Calculated properties

Compound  Space group  Theory  Absorption of a small sphere in water (400 to 700 nm) [μm²/μm³]  Absorption of a small sphere in water (700 to 1350 nm) [μm²/μm³]
Y2CuGa  P4/mmm  r2SCAN meta-GGA  16  6.7
AuAgYCa  F-43m  r2SCAN meta-GGA  37  6.2
PdMg3Ca  Cmmm  r2SCAN meta-GGA  32  3.5
Au4Ba2Ge3Si  P-4m2  r2SCAN meta-GGA  20  7.0
AgMg2Sc2  I4/mmm  r2SCAN meta-GGA  24  5.4
Ga2NiMgLa  Imm2  r2SCAN meta-GGA  17  6.3
Rh4Ni3SrO12  Im-3  r²SCAN+U  13  9.9
EuOs2P2  I4/mmm  r2SCAN meta-GGA  15  7.2
Ni2La3Ge7  Cmmm  r2SCAN meta-GGA  15  4.2
PdNi4Se8  C2/m  r2SCAN meta-GGA  24  5.0
Ga4Ir2RuCa  R-3m  r2SCAN meta-GGA  15  4.7
AlCuAg2  P4mm  r2SCAN meta-GGA  18  3.0
Ca6RhPt  Amm2  r²SCAN+rVV10  38  6.6
GaRhCaGe2  I-4m2  r2SCAN meta-GGA  15  5.7
Sc5SeS4  Immm  r2SCAN meta-GGA  54  4.4
Al5Ir2Y  Immm  r2SCAN meta-GGA  18  5.1
MgHfRhCu  F-43m  r2SCAN meta-GGA  18  8.1
Cu3Pd3Ti2  R32  r2SCAN meta-GGA  10  2.6
In6AuCa  P4/mmm  r2SCAN meta-GGA  10  3.5
Al3Pd4Mg2  C2/m  r2SCAN meta-GGA  30  3.5
SnCaSr2N  P4/mmm  r²SCAN+rVV10  9.9  15
GaIn5Ca6  Cmmm  r2SCAN meta-GGA  24  5.9
Tl3Dy  Pm-3m  r2SCAN meta-GGA  16  2.8
ZnNi5Te  P4/mmm  r2SCAN meta-GGA  20  3.2
Al3ZnHf2  R-3m  r2SCAN meta-GGA  11  3.9
AgNiF4  Cmmm  r²SCAN+U  12  6.1
TbFeSi  P4/nmm  r2SCAN meta-GGA  19  6.7
ZnIrHf  Cmcm  r2SCAN meta-GGA  16  6.7
Bi2In3Ca  C2/c  r²SCAN+rVV10  11  2.4
SnNiSe4  C2/m  r²SCAN+rVV10  19  4.0
ZrCo4Zn8  I4/mmm  r2SCAN meta-GGA  16  5.2
Tl2LiRb3F9  P-3m1  r2SCAN meta-GGA  4.1  10